DFT results

- Ba₂In₂O₅ (barium indium oxide) in I4̄2m, No. 121: r²SCAN maximum Pockels coefficient r_max 7.56 pm/V, (n³r)_max 64.4 pm/V, max. EO figure of merit n³r/εr (εr parallel to the field) 4.35 pm/V
- TiAuGa in F4̄3m, No. 216: r²SCAN maximum Pockels coefficient r_max 0.44 pm/V, (n³r)_max 46.8 pm/V, max. EO figure of merit n³r/εr (εr parallel to the field) 1.80 pm/V, refr. index 4.725
- MgZnTe₂ in R3m, No. 160: r²SCAN and r²SCAN+rVV10 maximum Pockels coefficient r_max 3.44 pm/V, (n³r)_max 55.6 pm/V, max. EO figure of merit n³r/εr (εr parallel to the field) 6.21 pm/V
- CuAlGeS4 in I-4: r²SCAN maximum Pockels coefficient r_max 3.98 pm/V, (n³r)_max 60.7 pm/V, max. EO figure of merit n³r/εr (εr parallel to the field) 7.56 pm/V